tetragonal Ag<sub>3</sub>In<sub>4</sub> (space group I4/mmm) (-3% (001) biaxial strain) was studied in PBE+D3(BJ), where its density of states within about 0.2 eV of the Fermi level equals 0.320 states/eV per atom.
Within PW91, WMo (space group Cmmm) (+2% biaxial strain in the (010) plane) is found to have a density of states within about 0.2 eV of the Fermi level of 0.565 states/eV per atom and a mean Fermi velocity of 7.524 10⁵ m/s.
ZrSi2-type HfGe<sub>2</sub> was studied in GGA-PBEsol, where its density of states within about 0.2 eV of the Fermi level equals 0.261 states/eV per atom.
monoclinic Ta<sub>3</sub>NbC<sub>4</sub> (space group C2/m) was studied in DFT-LDA, where its density of states within about 0.2 eV of the Fermi level equals 0.341 states/eV per atom.
orthorhombic HfTa<sub>3</sub>Si<sub>4</sub> (space group Pmm2) was studied in GGA-PBEsol, where its density of states within about 0.2 eV of the Fermi level equals 0.414 states/eV per atom.
tetragonal MnFe (space group P4/mmm) was studied in GGA-PBE (remark: doubtful), where its density of states within about 0.2 eV of the Fermi level equals 1.568 states/eV per atom and its mean Fermi velocity equals 3.060 10⁵ m/s.
Within MS2, trigonal PtCu (space group P3m1) is found to have a density of states within about 0.2 eV of the Fermi level of 0.551 states/eV per atom.
Within WC, cubic MoPtMn<sub>2</sub> (space group F-43m) is found to have a density of states within about 0.2 eV of the Fermi level of 1.116 states/eV per atom, a mean Fermi velocity of 2.484 10⁵ m/s, a spin polarisation near the Fermi level of -9.39 % and a largest spin moment on one atom of 3.161 μB.
1T-PtSe<sub>2</sub> (external pressure of 2 GPa) was studied in LDA (VWN), where its density of states within about 0.2 eV of the Fermi level equals 0.253 states/eV per atom.
cubic GaSe (space group Fm-3m) was studied in r²SCAN+rVV10, where its density of states within about 0.2 eV of the Fermi level equals 0.394 states/eV per atom and its mean Fermi velocity equals 10.10 10⁵ m/s.
Within GGA-PBE, orthorhombic MnS<sub>2</sub> (space group Pnnm) (under uniaxial strain of -0.75% in the [100] direction) is found to have a density of states within about 0.2 eV of the Fermi level of 0.240 states/eV per atom and a largest spin moment on one atom of 1.296 μB. When unstrained MnS2 (Pa-3) is measured, the ordered moment is 5 μB (for Mn, 4.2 K).
Within DFT-LDA, cubic MnPtAgGe (space group F-43m) is found to have a density of states within about 0.2 eV of the Fermi level of 0.390 states/eV per atom, a mean Fermi velocity of 5.241 10⁵ m/s, a spin polarisation near the Fermi level of -1.20 % and a largest spin moment on one atom of 3.620 μB.
tetragonal Ba<sub>2</sub>RuNbO<sub>6</sub> (space group P4/mmm) (under biaxial strain of +3% in the (110) plane, other dimensions fixed) was studied in LDA (VWN), where its density of states within about 0.2 eV of the Fermi level equals 0.433 states/eV per atom, its spin polarisation near the Fermi level equals -4.92 % and its largest spin moment on one atom equals 0.443 μB.
Within GGA-PBEsol, MoGeNi (space group I4mm) (on the lattice of MoGeSi) is found to have a density of states within about 0.2 eV of the Fermi level of 1.086 states/eV per atom and a mean Fermi velocity of 2.872 10⁵ m/s.
Within DFT-LDA, PdNi3Sn4 (space group Pm) is found to have a density of states within about 0.2 eV of the Fermi level of 0.294 states/eV per atom.
tetragonal Mn<sub>2</sub>CoPt (space group P4/mmm) was studied in GGA-PBEsol, where its density of states within about 0.2 eV of the Fermi level equals 0.545 states/eV per atom, its mean Fermi velocity equals 3.442 10⁵ m/s, its spin polarisation near the Fermi level equals 62.91 % and its largest spin moment on one atom equals 3.387 μB.
Within GGA-PBE, TaPtSi (space group F-43m) is found to have a density of states within about 0.2 eV of the Fermi level of 1.172 states/eV per atom and a mean Fermi velocity of 2.635 10⁵ m/s.
Within r2SCAN meta-GGA, fluorite PrO<sub>2</sub> (space group Fm-3m) (external pressure of 4 GPa) is found to have a density of states within about 0.2 eV of the Fermi level of 1.557 states/eV per atom, a mean Fermi velocity of 0.892 10⁵ m/s, a spin polarisation near the Fermi level of 100 % and a largest spin moment on one atom of 1.229 μB. Experimentally, PrO2 (Fm-3m) at ambient pressure has an ordered moment of 0.6 μB (for Pr, low temperature, approximate value).
NbMo2GeSi5 (space group Cm) was studied in r2SCAN meta-GGA, where its density of states within about 0.2 eV of the Fermi level equals 0.295 states/eV per atom.
Within r2SCAN meta-GGA, tetragonal SrAl<sub>2</sub>GeO<sub>6</sub> (space group P4/mmm) (external pressure of 2 GPa) is found to have a density of states within about 0.2 eV of the Fermi level of 0.645 states/eV per atom.
Within GGA-PBE, tetragonal HfNbSe<sub>4</sub> (space group P-4m2) is found to have a density of states within about 0.2 eV of the Fermi level of 0.872 states/eV per atom.
Ni3Fe (space group Fm-3m) was studied in AM05 (remark: doubtful), where its density of states within about 0.2 eV of the Fermi level equals 0.945 states/eV per atom and its spin polarisation near the Fermi level equals -49.01 %.
Within r2SCAN meta-GGA, monoclinic Au<sub>3</sub>Ag<sub>2</sub>Sn (space group C2/m) (-1.5% (001) biaxial strain) is found to have a density of states within about 0.2 eV of the Fermi level of 0.216 states/eV per atom, an energy relative to the unstrained cell of 5.157 meV/atom and a mean in-plane stress, positive in tension of -3.167 GPa.
Within rev-vdW-DF2, trigonal ReWS<sub>2</sub>Se<sub>2</sub> (space group P3m1) is found to have a density of states within about 0.2 eV of the Fermi level of 0.478 states/eV per atom.